Simulation summary

With r2SCAN meta-GGA, we obtain for N-terminated diamond(110) covered by ScNi an interface energy of 4.40 J/m².

Calculations on HfS3 on HfS2 with r²SCAN+rVV10 with HSE06 band edges yield an electron barrier from the lower sheet into the upper of 0.231 eV.

Calculations on CrB2 on diamond(111) with r²SCAN with HSE06 band edges (remark: this method failed its lab check) yield an electron barrier of 4.76 eV and a hole barrier of 0.54 eV.

Calculations on P4/nmm BaHfN2(001) on Fd-3m MgAl2O4(100) with r²SCAN+rVV10 with HSE06 band edges yield a valence offset (film less substrate) of 3.46 eV and a conduction offset (film less substrate) of -1.66 eV.

With r²SCAN+rVV10 with HSE06 band edges, we obtain for hexagonal Si₃N₄(0001) on a NiBr₂(0001) substrate a valence offset (film less substrate) of 1.10 eV and a conduction offset (film less substrate) of 3.61 eV.

With r²SCAN+rVV10, we obtain for a film of tetragonal ZrO₂(100) on rhombohedral LaAlO₃(011̄2) a work of separation of 1.86 J/m², a shortest distance across of 1.98 Å and an interface dipole of 1.52 eV.

With r²SCAN+rVV10 with HSE06 band edges, we obtain for RuAl(110)/1L-antimonene (remark: the sheet didn't stay whole; this method failed a lab check: a barrier's change between two contacts, against spectra) an electron barrier of 0.87 eV and a hole barrier of 0.599 eV.

With r²SCAN+rVV10 with HSE06 band edges, we obtain for WO₃(001) on a ZnGeP₂(100) substrate a valence offset (film less substrate) of -1.02 eV and a conduction offset (film less substrate) of -1.23 eV.

Calculations on Cu₂CdSnS₄(001) on a BaI₂(100) substrate with r²SCAN+rVV10 with HSE06 band edges yield a valence offset (film less substrate) of 1.65 eV and a conduction offset (film less substrate) of -1.17 eV.

Calculations on the GaN–a-Si₀.₈La₀.₂O₁.₃₈N₀.₃₅ interface with r²SCAN with hybrid band edges (remark: a learned potential made the glass; this method failed a lab check: barrier for electrons) yield an electron barrier of 3.024 eV.

Calculations on a film of Sb(0001) on hexagonal NbN(101̄1) with r²SCAN+rVV10 yield a work of separation of 2.22 J/m², a shortest distance across of 2.88 Å and a contact potential of 0.84 eV.

Calculations on R-3m CuInO2(11-20) on Pnma GeSe(100) with r²SCAN+rVV10 with HSE06 band edges yield a valence offset (film less substrate) of -0.74 eV and a conduction offset (film less substrate) of -0.38 eV.